Simulation summary

YbAu3 [Pmmn] | r2SCAN+rVV10 (remark: the magnetic order is undecided) | net moment 0.00 μB/atom